Simulation summary

compound, symmetry, system, theory, valence band maximum below the vacuum level [eV]
antifluorite Li2Se, Fm-3m, "(111) surface, ending in Li over Se, from the bulk band edges", HSE06, 5.0
Zr2Pd2GaBi, I-42d, "(101) surface, ending in half a plane of Pd over ZrBi, Pd and ZrGa, from the bulk band edges", r2SCAN, 4.2
WSiO5(110) slab, "C2/c, #15", "outermost layer Si, subsurface 2 O, from the bulk band edges", r2SCAN, 8.4
LaSe2, P21/c, "(100) surface, ending in Se over La, from the bulk band edges", HSE06, 5.4